Computed values

We ran HSE06 ΔSCF on an O atom (bonded to 1 O at 1.45 Å and 2 Zn at 1.99 to 2.04 Å; bonded to the added O; 2.5 Å into the amorphous InGaZnO4 from the interface) at interstitial O (charge 0; 1.7 Å into the amorphous InGaZnO4 from the interface) in a stack of a-SiO2 on a-InGaZnO4 (remark: atoms' shifts narrowly missed their lab check; one small model of the interface) and found that its core-level O 1s binding-energy shift (relative to the same atom without the defect) is 1.35 eV. We ran HSE06 ΔSCF on an O atom (bonded to 2 Al at 1.75 to 1.76 Å and 1 Ga at 1.94 Å; 3.9 Å from the defect's centre; 1.2 Å into the amorphous Al2O3 from the interface) at an O vacancy with 2 N in place of 2 O beside it (charge +2; 0.8 Å into the amorphous InGaZnO4 from the interface) in a stack of amorphous Al2O3 on amorphous InGaZnO4 (remark: atoms' shifts narrowly missed their lab check; one small model of the interface; includes a wider rearrangement of the stack) and found that its core-level O 1s binding-energy shift (relative to the same atom without the defect) is 1.18 eV. We ran PBEsol ΔSCF on HSE06 geometries on an O atom (bonded to 3 Hf at 2.04 to 2.11 Å; 3.1 Å from the defect's centre; 2.1 Å into the amorphous HfO2 from the interface) at interstitial H (charge -1; 5.2 Å into the amorphous HfO2 from the interface) in a stack of a-HfO2 on a-SiO2 (remark: atoms' shifts narrowly missed their lab check; one small model of the interface; includes a wider rearrangement of the stack) and found that its core-level O 1s binding-energy shift (relative to the mean line inside the amorphous HfO2 without the defect) is -0.25 eV, its initial-state part of the O 1s shift (relative to the mean line inside the amorphous HfO2 without the defect) is -0.31 eV and its final-state (screening) part of the O 1s shift (relative to the mean line inside the amorphous HfO2 without the defect) is 0.06 eV. When an O atom (neighbours Zn at 1.96 Å (which has 4 O), In at 2.15 Å (5 O), In at 2.27 Å (6 O), In at 2.33 Å (6 O); 2.14 Å from the defect) at an O vacancy (charge +2; the missing O was bonded to 2 In and 2 Zn; nearest metals Zn at 2.2 Å, In at 2.3 Å, In at 2.5 Å, Zn at 2.5 Å and In at 3.4 Å) in a-InGaZnO (In:Ga:Zn = 10:1:1) is calculated with r2SCAN ΔSCF (remark: not checked against measurements; a learned potential made the glass; without the cell's charged background, about 0.2 eV higher per unit of positive charge), the core-level O 1s binding-energy shift (relative to its element's mean in the defect-free film) is -0.02 eV. We ran r2SCAN ΔSCF on HSE06 geometries on an O atom (bonded to 3 Zn at 1.84 to 2.28 Å and 1 In at 2.20 Å; 2.6 Å from the defect's centre; 2.8 Å into the amorphous InGaZn4O7 from the interface) at an O vacancy (charge +2; 2.2 Å into the amorphous InGaZn4O7 from the interface) in a stack of a-Al2O3 on a-InGaZn4O7 (remark: atoms' shifts narrowly missed their lab check; one small model of the interface) and found that its core-level O 1s binding-energy shift (relative to the mean line inside the amorphous InGaZn4O7 without the defect) is 0.68 eV. When an O atom (bonded to 1 C at 1.41 Å and 1 Si at 1.64 Å with an angle of 133°; bonded to the added C; 0.3 Å into the amorphous SiO2 from the interface) at C on Si's site (charge 0; 0.9 Å into the 4H-SiC from the interface) in a stack of nitrided SiO2 on 4H-SiC(11-20) is calculated with HSE06 ΔSCF (remark: atoms' shifts narrowly missed their lab check; one small model of the interface), the core-level O 1s binding-energy shift (relative to the mean line inside the amorphous SiO2 without the defect) is -0.36 eV. When an O atom (neighbours Ga at 1.86 Å (which has 5 O), Ga at 1.88 Å (4 O), Zn at 2.03 Å (5 O); 3.64 Å from the defect) at interstitial H (charge -1; as H on metal; nearest metals Zn at 1.6 Å, Zn at 1.8 Å, Ga at 3.1 Å, Ga at 3.2 Å and Zn at 3.3 Å) in amorphous ternary oxide containing gallium and zinc in a mole ratio of 1 to 1 is calculated with r2SCAN ΔSCF (remark: not checked against measurements; a learned potential made the glass; usually not the lowest form at this charge; without the cell's charged background, about 0.2 eV higher per unit of positive charge), the core-level O 1s binding-energy shift (relative to its element's mean in the defect-free film) is -0.68 eV. When a Ba_Hf-S_O pair in m-hafnium(IV) oxide (charge 0, on the O site with 3 Hf at 2.04 to 2.14 Å, atom: O with 2 Hf at 1.99 to 2.02 Å and 1 Ba at 2.62 Å, 2.6 Å from the defect) is calculated with r2SCAN ΔSCF (remark: such values missed their lab check), the core-level O 1s binding-energy shift (relative to the same site in the perfect crystal) is -0.77 eV, the core-level O 1s binding-energy shift (relative to the mean over O's sites in the perfect crystal) is -1.01 eV, the initial-state part of the O 1s shift (relative to the same site in the perfect crystal) is -0.58 eV and the final-state (screening) part of the O 1s shift (relative to the same site in the perfect crystal) is -0.19 eV. We ran r2SCAN ΔSCF on a hydroxyl's O at interstitial H (charge +1) in a-InGaZnO4 at a low density of 5.53 g/cm³ (remark: a learned potential made the glass; without the cell's charged background, about 0.2 eV higher per unit of positive charge; some sites aren't minima in HSE06; some sites include a lasting rearrangement of the glass) and found that its core-level O 1s binding-energy shift (relative to its element's mean in the defect-free film, mean over 37 sites) is 1.54 eV, its core-level O 1s binding-energy shift (relative to its element's mean in the defect-free film, lowest of 37 sites) is 0.62 eV, its core-level O 1s binding-energy shift (relative to its element's mean in the defect-free film, highest of 37 sites) is 2.58 eV, its core-level O 1s binding-energy shift (relative to its element's mean in the defect-free film, mean over the 7 sites where it's bonded to 1 Ga and 2 Zn) is 1.90 eV and its core-level O 1s binding-energy shift (relative to its element's mean in the defect-free film, mean over the 6 sites where it's bonded to 2 In) is 1.27 eV. When an O atom (bonded to Si and Ge of the surface) of reacted RuO4 (split into O2Ru (on Ge and Si), O (on Si) and O (on Ge and Si)) on Si0.5Ge0.5(100) slab with one Si-bound OH and one Ge-bound H per dimer, alternating between the two sides of the row (coverage 0.82 per nm²) is calculated with PBEsol ΔSCF on r2SCAN+rVV10 geometries (remark: not checked against measurements; one random arrangement of the alloy; other products may be lower), the core-level O 1s binding-energy shift (relative to O bonded to Ru in gaseous RuO4) is -4.43 eV. We ran HSE06 ΔSCF on r2SCAN geometries on a W_Hf-V_O pair in hafnium zirconate (Pc) (polar orthorhombic phase, Hf and Zr in alternate (001) planes, charge +2, on the O site with 2 Hf at 2.13 to 2.25 Å and 2 Zr at 2.13 to 2.26 Å, atom: O with 1 W at 1.85 Å, 1 Hf at 2.27 Å and 1 Zr at 2.29 Å, 1.9 Å from the defect) (remark: such values missed their lab check; the ground state's spin is unsure) and found that its core-level O 1s binding-energy shift (relative to the same site in the perfect crystal) is 0.99 eV and its core-level O 1s binding-energy shift (relative to the mean over O's sites in the perfect crystal) is 0.75 eV. We ran HSE06 ΔSCF on an O atom (bonded to 2 Hf at 1.97 Å with an angle of 148°; 1.0 Å from the defect's centre; 2.6 Å into the amorphous HfO2 from the interface) at an O vacancy (charge +2; 2.7 Å into the amorphous HfO2 from the interface) in a stack of HfO2/Si(001) (remark: atoms' shifts narrowly missed their lab check; one small model of the interface; includes a wider rearrangement of the stack; atoms move off their sites) and found that its core-level O 1s binding-energy shift (relative to the mean line inside the amorphous HfO2 without the defect) is -0.15 eV.